{"formula": "anatase TiO2:La,P (1 La and 1 P at Ti sites, 8-formula-unit cell)", "case": "lowest-energy config. found, stress σ = 0, s.g. P1, ideal anatase axes a ≤ b", "xc": "PBEsol", "remark": "not checked against measurements; the anatase cell is probably only metastable; the anatase cell is partly reconstructed; includes local shifts around the defects", "average polar displacement of Ti along a [angstrom]": 0.083, "average Ti polar off-centering along b [angstrom]": 0.135, "mean polar displacement Δ_Ti along c [angstrom]": 0.006, "ionic polarisation (point-charge model, formal valences) [μC/cm2]": 66.2}
{"formula": "Si4O5N2 on Si(001)", "case": "Si dangling bond (backed by three Si, a model of the Pb1 centre) near the interface, 1.1 Å into the Si from interface 2", "xc": "HSE06", "remark": "one site in one model; shallow levels aren't counted", "charge state of lowest formation energy with EF at the silicon valence band edge [e]": 1, "q(EF = EC), Si [e]": 0.00}
{"formula": "dissociative electron capture by gaseous SbF4 to give SbF3⁻ and atomic fluorine", "xc": "CCSD(T)//ωB97X-D3(BJ)", "remark": "not checked against measurements", "thermochemical threshold Eth(0 K) [eV]": 0.80}
{"formula": "aqueous-phase attack of the NH2O⁻ ion that cleaves the Si–N bond of Si(NH2)3-NH2 (a cluster representing silicon nitride)", "case": "associative pathway, 3 additional explicit waters, etchant concentration 1 mol/L", "xc": "DLPNO-CCSD(T)/CBS//B3LYP-D4 plus ωB97M-V/SMD solvation", "remark": "this method missed its lab check; the change with temperature is unreliable; ωB97M-V's Si-N barriers are far below those from measured etch rates", "log10 of the pseudo-first-order Eyring rate constant per bond in s⁻¹ at 80 °C and 1 mol/L etchant": 3.2}
{"formula": "gaseous Nb(NtBu)H", "case": "name: (tert-butylimido)hydridoniobium", "xc": "ωB97M-V//ωB97X-D3(BJ)", "remark": "a ground state's spin is unsure; spin-contaminated", "anion relaxation energy (E_relaxed − E_neutral geometry) [eV]": -0.09}
{"formula": "TiI4 adsorbed on α-quartz SiO2(0001) with 9.7 geminal silanols per nm²", "case": "coverage 0.70 per nm², intact", "xc": "rev-vdW-DF2//r2SCAN+rVV10", "remark": "the same calculation in r2SCAN+rVV10 missed its lab check", "adsorption energy E_ads (negative = exothermic) [eV]": -0.41}
{"formula": "one N atom replacing one O atom in amorphous In-Ga-Zn oxide (In:Ga:Zn atomic ratio 2:1:2)", "case": "original O-site coordination: 1 Zn + 3 In at 2.01, 2.08, 2.19 and 2.24 Å, respectively", "xc": "HSE06", "remark": "a learned potential made the glass; not checked against measurements, and a related check on crystals missed; a single hole may be bound too weakly; one site in one model", "(0/+) level's depth below the conduction band minimum [eV]": 0.27, "(-/0) level's depth below the conduction band minimum [eV]": 1.07, "(0/+) level relative to the valence band maximum [eV]": 2.11, "(-/0) level relative to the valence band maximum [eV]": 1.32}
{"formula": "beta-Si3N4", "sg": "P63/m, No. 176", "case": "As_N center, ground-state structure at each charge state q", "xc": "r2SCAN", "remark": "not checked against measurements", "V_rel (q = 0) [Å³]": 12.8, "rate of change of formation energy with (001) in-plane biaxial tensile strain at charge 0 [meV/%]": -292, "strain derivative of the defect formation energy for uniaxial stress along [100] (tensile strain positive), charge state 0, minimum over defect orientations [meV/%]": -226, "rate of change of the formation energy with uniaxial-stress tensile strain along [100], q = 0, highest value over orientations [meV/%]": 86}
{"formula": "a-InGaZnO (In:Ga:Zn = 2:1:1)", "case": "Ga atom (bonded to 4 O at 1.87 Å), quenched sample no. 7, free of defects", "xc": "LAK on r2SCAN geometries", "remark": "such values missed their lab check; a learned potential made the glass", "⁷¹Ga quadrupole coupling constant (C_Q) [MHz]": 14.3}
{"formula": "thermal ALD of Al3Sc on Al/Sc-terminated Al3Sc(111) from Sc(Me-amd)Cp2, then AlI3, then H2", "case": "doses: 10 Pa for 2 s then 100 Pa for 10 s then 100 Pa for 10 s, with 5 s purges, Me-amd: N,N'-dimethylacetamidinate", "xc": "a mean-field microkinetic model on RPBE//rev-vdW-DF2 (worse than guessing on published processes)", "remark": "this model missed its lab check; the model has no sink for the precursor's carbon, so any that stays limits growth; saturation is unsure, as dense layers rebuild the surface; no growth of Al3Sc; that may be false, as this functional puts deposition too far uphill", "net growth per cycle (GPC) of Al at 100 °C [atoms/nm²]": -0.12, "net growth per cycle (GPC) of Sc at 100 °C [atoms/nm²]": -0.038, "net growth per cycle (GPC) of Al at 200 °C [atoms/nm²]": -0.19, "net growth per cycle (GPC) of Sc at 200 °C [atoms/nm²]": -0.062}
{"formula": "non-crystalline LaAlO3", "case": "reaction La-O + NH3 → La-NH2 + H-O of one molecule with one La-O bond, attack at La in 6-fold O coordination, breaking a typical 2.45 Å bond to O, which has 1 Al and 3 La nearest neighbors and bond angles of 99°, 112° and 121° with that bond", "xc": "transition-state theory on r2SCAN+rVV10", "remark": "not checked against measurements; a learned potential made the glass; other bonds change too; may be several orders of magnitude too high; the search is unsure in glasses with a metal; the attacked bond doesn't fully break; a higher saddle may lie on the way; no tunnelling or back reaction", "log10 of the rate constant in s⁻¹ from the pre-reaction complex at 25 °C": 11.1, "log₁₀ k_eff (effective rate per bond in s⁻¹, equilibrium with 1 bar gas, 25 °C)": -27.9}
{"formula": "monoclinic HfO2", "sg": "P21/c, No. 14", "case": "C_O center, O site in a shell of 3 Hf, mean radius 2.08 Å, charge states +2 and +1 with net moments of 0 μB and 1 μB respectively, the +2 state being metastable", "xc": "HISS", "remark": "one charge is never the lowest (negative U); the spin is unsure; a lower electronic state was found; the host also self-traps holes; such barriers missed their lab check, and real ones can be far lower", "classical hole trapping barrier from configuration-coordinate potential energy curves, defect charge +1 before capture [eV]": 0.76, "hole capture barrier from Marcus theory (initial charge state +1) [eV]": 0.74}
{"formula": "O at an interstitial site in amorphous In-Ga-Zn oxide (In:Ga:Zn = 5:1:6 at. ratio)", "case": "at a site where it rests at charge 0 as a peroxide ion, with O bonded to Ga at 1.88 Å, In at 2.37 Å, and O bonded to Zn at 2.01 Å, Zn at 2.12 Å, In at 2.36 Å, Fermi level at the conduction band minimum, against ½O2", "xc": "HISS", "remark": "a learned potential made the glass; not checked against measurements, and a related check on crystals missed; a single hole may be bound too weakly; one site in one model; includes a lasting rearrangement of the glass", "formation energy in charge state -1 [eV]": -0.10}
{"formula": "InGaZnO4 quenched into the amorphous state at 270 K ps⁻¹", "case": "O atom (bonded to 1 In, 1 Ga and 1 Zn at 1.82 to 2.06 Å), quenched sample no. 3, free of defects", "xc": "r2SCAN", "remark": "such values missed their lab check; a learned potential made the glass", "¹⁷O quadrupole coupling constant (C_Q) [MHz]": -4.87, "EFG tensor asymmetry": 0.89}
{"formula": "a-InGaZnO (In:Ga:Zn = 1:2:1)", "case": "Ga atom (bonded to 5 O at 1.85 to 2.04 Å) (the lower in coupling of 2 such), quenched sample no. 2, free of defects", "xc": "r2SCAN with semicore states", "remark": "such values missed their lab check; a learned potential made the glass", "⁷¹Ga quadrupole coupling constant (C_Q) [MHz]": -4.9}
{"formula": "an adlayer of CO on Al-terminated Al3Ti(110)", "case": "1.4 nm² cell", "xc": "rev-vdW-DF2", "remark": "the surface itself rearranges; at best metastable in rev-vdW-DF2", "work function for an areal density of 10.7 adsorbates per nm² [eV]": 5.03, "work function for an areal density of 12.9 adsorbates per nm² [eV]": 4.82, "adsorbate Bader charge, averaged over the adlayer, at 12.9 adsorbates/nm² [e]": -1.07}
{"formula": "reactant complex (RC) of MoO2Cl2 + C6H5OH → MoO(OC6H5)(OH)Cl2 (gas phase)", "case": "singlet; second reactant: a molecular model of a phenolic hydroxyl; surface modeled: an oxidised carbon mask, or a resist", "xc": "ωB97M-V//ωB97X-D3(BJ)", "remark": "not checked against measurements", "enthalpy relative to the separated reactants at 298 K [kJ/mol]": -32.0}
{"formula": "a 7-layer stack of H-MoTe2 in AbA BcB CaC AbA BcB CaC AbA stacking", "case": "sites lettered from the bottom, anions in capitals", "xc": "optB86b-vdW", "remark": "not checked against measurements", "a (constrained to the monolayer lattice constant aML) [angstrom]": 3.518, "binding energy per pair of adjacent layers [meV/Å²]": 24.98, "electrostatic potential jump from the vacuum below to the vacuum above [mV]": -341.9, "out-of-plane polarization P_2D (positive upward) [pC/m]": -3.027}
{"formula": "O vacancy with 2 added H atoms near the amorphous HfO2/amorphous InGaZn4O7 interface", "case": "a-HfO2 side of interface 1, d = 1.0 Å", "xc": "HSE06", "remark": "one site in one model; the defect moves or rebonds away from this site; a lower structure may be missing; the passivant doesn't stay bonded at the defect; its depth differs with its charge; not checked against measurements", "energy required to remove 2 H as free atoms, with EF at the VBM of amorphous InGaZn4O7 [eV]": 10.69, "energy required to remove 2 H as free atoms, with EF at the mid-gap of amorphous InGaZn4O7 [eV]": 8.22, "energy released on binding 2 free H atoms, for EF = E_CBM of amorphous InGaZn4O7 [eV]": 5.75}
{"formula": "the third transition state in the aqueous cleavage of the Si-N bond of Si(OH)3-N(SiH3)2 (a cluster model of silicon nitride) by F⁻ with NH4⁺", "case": "3 further explicit waters, etchant at 1 mol/L, its parts already together, associative path; at this point: Si-N breaks and H transfer", "xc": "ωB97M-V/SMD//B3LYP-D4", "Wiberg bond order (WBO) of the silicon–nitrogen bond to the leaving group": 0.21, "net atomic charge of the silicon centre from intrinsic atomic orbitals [e]": 1.93, "IAO charge q(N) of the leaving atom [e]": -1.13}
{"formula": "2H-WS2", "sg": "P63/mmc, No. 194", "case": "Cu_i center, under the most favourable growth conditions for the dopant, Δμ_Cu = 0 eV relative to the elemental phase", "xc": "r2SCAN+rVV10 with HSE06 band edges + a hydrogenic model with r2SCAN's band mass", "remark": "a lower state may be missing; not checked against measurements", "E_form at the VBM (q = 0) [eV]": 1.97}
{"formula": "wurtzite Al0.75Sc0.25N with La on 12.5% of the cation sites", "case": "stress-free, one quasi-random Al30Sc12La6N48 cell, lowest unconstrained path found for polarization reversal in 48 formula units", "xc": "r2SCAN+rVV10", "transition-state volume per cation [Å³]": 25.05, "transition-state c/a ratio": 1.534, "calculated Eg (at the transition state) [eV]": 2.77}
{"formula": "free pair of neutral scandium and bismuth atoms", "case": "lowest electronic state found, classical scattering, repulsive part of the potential, vs. center-of-mass energy", "xc": "scalar-relativistic LDA", "remark": "not checked against measurements", "diffusion cross-section Q⁽¹⁾ at E = 100 eV [Å²]": 5.05, "diffusion cross-section Q⁽¹⁾ at E = 300 eV [Å²]": 3.08, "diffusion cross-section Q⁽¹⁾ at E = 1000 eV [Å²]": 1.64, "diffusion cross-section Q⁽¹⁾ at E = 3000 eV [Å²]": 0.860}
{"formula": "Ru_Ta in Ta(110) (site depth 4.6 Å)", "xc": "r2SCAN+rVV10 on rescaled rev-vdW-DF2 geometries", "remark": "the same calculation in rev-vdW-DF2 missed its lab check on pure metals", "Ru_Ta defect formation energy with chemical potentials from solid Ru and solid Ta [eV]": -1.29}
{"formula": "gaseous NbF4(NHMe)", "case": "name: tetrafluoro(methylamido)niobium", "xc": "B2GP-PLYP-D3(BJ)//ωB97X-D3(BJ)", "remark": "not checked against measurements; the ion is at best metastable", "adiabatic ionisation energy [eV]": 9.32}
{"formula": "bare Ru(0001) slab", "case": "N atom (bonded to H and 2 C, and to Ru of the surface) of intact adsorbed HNMe2, adsorbed at an areal density of 0.99/nm²", "xc": "r2SCAN+rVV10", "d(N–H) [angstrom]": 1.02, "d(N–C) [angstrom]": 1.47, "nitrogen–ruthenium bond distance to the surface [angstrom]": 2.23, "height z (z = 0 at the top heavy atom of the adsorbate-free surface) [angstrom]": 2.3}
{"formula": "one Cl atom replacing one O atom in a-Ga2O3", "case": "on a threefold-coordinated O site with Ga neighbors at 1.81, 1.87 and 1.92 Å in the pristine host", "xc": "r2SCAN", "remark": "a learned potential made the glass; not checked against measurements; one site in one model", "ΔE_rxn of O vacancy filling (½Cl2 reference, charge 0 → +1, EF = EC, negative when favored) [eV]": 0.19, "ΔE_rxn of O vacancy filling (½Cl2 reference, charge +2 → +1, EF = EC, negative when favored) [eV]": -0.52}
{"formula": "gas-phase dissociation Ni(CO)3(py)⁺ → Ni(CO)2(py) + CO⁺", "case": "py: pyridine", "xc": "ωB97M-V//ωB97X-D3(BJ)", "remark": "not checked against measurements; the double hybrid and the other functionals disagree", "dissociation energy at 0 K [eV]": 8.73}
{"formula": "solid Al(hmds)(C7H13N)H2 (C7H13N has SMILES C1CN2CCC1CC2)", "case": "molecular crystal, SG P21/c, 4 f.u./primitive cell, hypothetical packing modeled on the Ga analog", "xc": "PBE0-D4//rev-vdW-DF2", "remark": "the same calculation in rev-vdW-DF2 missed its lab check on differences between like compounds", "electronic sublimation energy (no vibrational corrections) [kJ/mol]": 113.9, "subl. enthalpy (298 K, ΔE_static − 2RT approximation) [kJ/mol]": 109.0, "change in D4 dispersion energy on sublimation (static, gas minus crystal) [kJ/mol]": 118.8}
{"formula": "hydrogenated amorphous silicon carbide (SiC:H) with 42% H (modelled as Si40C44H60)", "case": "reaction Si-CH3 + HF → Si-F + CH4 of one molecule with one Si-CH3 bond, at one 1.88 Å bond picked as typical, with the attacked Si bonded to 1 H and 3 C, and the leaving C to 3 H and 1 Si at angles of 109°, 111° and 115° to the bond", "xc": "rev-vdW-DF2 on r2SCAN+rVV10 geometries", "remark": "barely checked against measurements; the glass is a bond-switching model; probably about 0.2 eV too low, to judge by coupled cluster on molecules", "E(TS) − E(free molecule) − E(empty glass) [eV]": 1.46, "energy barrier relative to the most stable pre-reaction complex at the bond [eV]": 1.18}
{"formula": "short-circuited metal-insulator-metal stack (metal: W(110), insulator: wurtzite AlN(0001))", "case": "MFM stack with abrupt interfaces, single-domain FE of 10 cation layers, BCC tungsten strained to the FE lattice", "xc": "HSE06 band edges on the r2SCAN+rVV10 line-up", "remark": "this method missed its lab check", "conduction-band offset from the electrode Fermi level (P away from the interface) [eV]": 2.19, "n-type SBH (polarization into the interface) [eV]": 3.07, "hole barrier Φh at the interface with negative bound polarization charge [eV]": 3.50, "hole barrier height for polarization directed toward the interface [eV]": 2.62}
{"formula": "zincblende GeSi", "sg": "F-43m, No. 216", "case": "Ta_Si center, ordered model, q = +1, Ta relaxed off-site, interstitial–vacancy-like geometry, without phonon–carrier scattering, n_def = 1×10²⁰ cm⁻³", "xc": "PBEsol (partly with r2SCAN force constants) + T-matrix and Boltzmann transport", "remark": "the same calculation in r2SCAN missed its lab check on dopants that give free carriers; from a small supercell, whose images affect the defect strongly; the real, disordered material conducts heat much less well; the force constants are rough", "κL reduction at 300 K [%]": 78, "increase in thermal resistivity at 300 K [m K/kW]": 32}